Computed values

With r2SCAN, we obtain for the (0 1 0) surface plane of GeSCl2 (Pna2_1) a surface energy γ of 0.01 J/m^2.

With r2SCAN, we obtain for VTa2N3 (P-62m) a volumetric mass density of 11.63 g/cm3, a cohesive energy Ec of 7.11 eV atom⁻¹ and a DOS at EF of 0.182 per eV per atom.

Calculations on Li6LaSb2As (R3m) with r²SCAN+rVV10 yield a compression modulus of 44 GPa.

Calculations on Mo3V2O12 (C2/c) with r²SCAN+U yield a total magnetic moment per atom of 0.00 μB/atom.

Calculations on Sc7Lu2Rb3Te12 (C2/m) with r²SCAN+rVV10 yield a surface energy of the most stable facet and termination of 0.42 J/m^2 and a work function ϕ of the energetically favoured termination of the easiest-to-form crystal face of 0.88 eV.

Calculations on orthorhombic YF3 with r²SCAN+rVV10 yield a total magnetic moment per atom of 0.00 μB/atom.

Calculations on Bi3S4 (R-3m) with r²SCAN+D4 yield a volumetric mass density of 6.79 g/cm3, an energy relative to competing phases of 115 meV atom⁻¹ and a DOS at EF of 0.32 per eV per atom.

With r2SCAN, we obtain for PbHg3Ni (R-3m) (remark: the magnetic order is undecided) a total magnetic moment per atom of 0.02 μB/atom.

Calculations on Ti3WCo2O (Fd-3m) with r2SCAN yield a total magnetic moment per atom of 0.45 μB/atom.

Calculations on Y3LaGe3 (R3c) with r2SCAN yield a volumetric mass density of 5.70 g/cm3, an energy relative to competing phases of 19 meV atom⁻¹, a cohesive energy Ec of 4.97 eV atom⁻¹ and a DOS at EF of 0.04 per eV per atom.

With r2SCAN, we obtain for Ti6BN3 (P21/m) (remark: the magnetic order is undecided) a max. atomic moment of 0.08 Bohr magnetons, a spontaneous magnetization of 0.03 T, a magnitude of the spin polarisation of the Fermi-level density of states of 4 % and an E(lowest non-FM order) − E(FM) of 0.0 meV per magnetic atom.

With PBEsol, with faces that a learned potential relaxed and DFT didn't, we obtain for NbYSr2O6 (P2_1/c) a 5 nm particle formation energy from slabs optimized with a machine learning potential rather than DFT of -3.044 eV atom⁻¹.

With r2SCAN, we obtain for the (11-20) surface plane of V7Cu12Rb8Cs4SbO32 (R3m) a surface energy γ of 0.80 J/m^2.

With r²SCAN+U+rVV10, we obtain for LiCrF6 (Pna21) an enthalpy of formation of -2.52 eV atom⁻¹.

Calculations on MgCdSeS (P3m1) with HSE06 yield a calculated bandgap of 2.42 eV.

With r2SCAN, we obtain for La3Ga3Mo2O12 (Ia-3d) a compression modulus of 156 GPa.

With r2SCAN, we obtain for Sn3TiGe4O12 (R-3) a volumetric mass density of 4.84 g/cm3, an energy relative to competing phases of 25 meV atom⁻¹ and a cohesive energy Ec of 5.06 eV atom⁻¹.

Calculations on InNi2Lu2 (Cmmm) with r2SCAN yield a total magnetic moment per atom of 0.00 μB/atom.

Experimentally, Al2Mg3Si3O12 (Ia-3d) has a density of 3.565 g/cm³ (garnet, X-ray cell). Calculations on pyrope (Al2Mg3Si3O12) with r2SCAN yield a volumetric mass density of 3.57 g/cm3, an energy relative to competing phases of 17 meV atom⁻¹ and a cohesive energy Ec of 6.13 eV atom⁻¹.

With HSE06, we obtain for In7Cu8AcO16 (Cmcm) a mean atomic volume of 14.4 Å3/atom.

With r²SCAN+rVV10, we obtain for Zr2N2Te (I4/mmm) a G-modulus of 45 GPa and an elastic modulus (E) of 118 GPa.

With r2SCAN, we obtain for Ga6Ag7Te13 (C222_1) a compression modulus of 46 GPa.

In experiments on Al2ZnSe4 (Fd-3m), the density is 4.84 g/cm³ (spinel, metastable high-pressure phase, X-ray density). Calculations on spinel Al2ZnSe4 with r2SCAN yield a volumetric mass density of 4.87 g/cm3, an energy relative to competing phases of 42 meV atom⁻¹ and a cohesive energy Ec of 3.63 eV atom⁻¹.

With r2SCAN, we obtain for Na2S2O7 (P-1) a r2SCAN-calculated ε_inf of 2.28.